{"compound": "hydroxylated α-Al2O3(1-102) substrate with 4.1 × 10¹⁴ terminal and 4.1 × 10¹⁴ bridging OH groups per cm²", "system": "Cl atom (bonded to Al of the surface; accepting 2 H bonds from O) of reacted SiCl4 (split into Cl3Si (on O) and Cl (on Al)), adsorbed at an areal density of 0.82/nm²", "method": "PBEsol ΔSCF on r2SCAN+rVV10 geometries", "remark": "not checked against measurements; other products may be lower", "ΔBE(Cl 2p3/2) vs. Cl bonded to Si in SiCl4(g) [eV]": -2.76}
{"compound": "hydroxylated anatase TiO2(001), with 4.7 terminal OH per nm²", "system": "reaction O-H* + TiCp2Me2 → O-Ti(C5H5)2Me* + CH4 (first ligand exchange), 1.28 nm² cell", "method": "HSE06-D3(BJ)//r2SCAN+rVV10", "remark": "r2SCAN+rVV10 missed its lab check on barriers", "surface reaction barrier from the adsorbed reactant, E_act [eV]": 0.41, "TS energy vs. separated reactants [eV]": -0.53, "reverse activation barrier measured from the adsorbed final state [eV]": 2.17, "overall activation energy, largest rise from any state to a later one, with desorption included [eV]": 0.41}
{"compound": "wurtzite GaN", "space_group": "P63mc", "system": "P on N's site next to a vacancy of Ga, net spin 0 μB at charge -1 and 1 μB at charge -2", "method": "r2SCAN + one-dimensional multiphonon theory with HSE06 coupling", "remark": "the same atoms are lower as another defect; such values missed their lab check badly, and real capture can be far faster", "direct non-radiative multiphonon capture cross-section for electrons at room temperature, defect initially in charge state -1 [cm²]": 2.6e-19}
{"compound": "niobium diboride (NbB2)", "space_group": "P6/mmm", "system": "interstitial O (O_i) diffusion, parallel to the (001) plane, where diffusion is fastest, p(O2) = 1 bar, dilute limit, compound formation neglected", "method": "r2SCAN + harmonic transition-state theory", "remark": "not checked against measurements; the real crystal is probably full of vacancies, unlike this ideal one", "log₁₀[Φ/(atoms m⁻¹ s⁻¹)] at 100 °C": -18.6, "log₁₀[Φ/(atoms m⁻¹ s⁻¹)] at 400 °C": -2.6, "log₁₀[Φ/(atoms m⁻¹ s⁻¹)] at 800 °C": 4.9}